DFT results

Compound & Symmetry & Functional & Result \\
\hline
Be2Zn2Se3S & Cm, monoclinic & r2SCAN & hole effective mass mh* harmonically averaged over directions 0.399 m₀; highest Gamma-point phonon wavenumber of the calculated cell 525.5 cm-1; ΔH_mix relative to BeZnSe2 (Cm) and BeZnS2 (Cm) 13.58 meV/atom \\
IrSn2 & P42/mnm, tetragonal & HSE06 & ΔHf -0.3 eV per atom \\